Simulation summary

Within r²SCAN, Mn at the Cu(111)/Al-terminated wurtzite AlN(0001) coincidence interface (one solute atom per 0.72 nm², with AlN strained -2.2% and -2.2% to fit a 13:9 surface-cell match at 13.9° rotation) (remark: this method missed its lab check; an idealized interface, with no sites tried inside the AlN; the host has moments that may be an artifact; the conductor would break within itself first) is found to have a Rice-Wang strengthening energy per solute atom (positive = strengthening, negative = embrittling), solute remaining on the Cu surface of -0.03 eV and a ΔW_sep (solute on the Cu fracture surface) of -0.01 J/m2.

An O atom (bonded to 1 In and 3 Zn; 3.20 Å from the defect) at an O vacancy (charge 0; the missing O was bonded to 2 In and 3 Zn; nearest metals Zn at 1.7 Å, In at 2.0 Å, Zn at 2.2 Å, Zn at 2.6 Å and In at 2.6 Å) in amorphous indium zinc oxide with an atomic In:Zn ratio of 1:1 was studied in r²SCAN (remark: not checked against measurements; a learned potential made the glass; with the core hole its sign may differ), where its initial-state ΔBE(O 1s) vs. the O mean in the defect-free film equals 0.20 eV and its defect-induced initial-state shift in the O 1s binding energy of the same atom equals -0.10 eV.

Within rev-vdW-DF2, *C2H4 → *CH2CH + *H over Cu(111) (remark: not checked against measurements) is found to have an energy of reaction with all species adsorbed separately of 0.67 eV.

Within one-shot HSE06 on r2SCAN+rVV10 orbitals and geometries, an isolated HfO2(111) slab of 5 cation planes built from the cubic P-43m phase (in-plane lattice relaxed, with areas as cut, bare, held to its symmetry) (remark: not checked against measurements; keeps its phase only while its symmetry is held) is found to have a surface energy σ (mean of both faces) of 0.96 J/m2 and an energy measured from that of the bulk P21/c monoclinic structure of 450.4 meV per cation.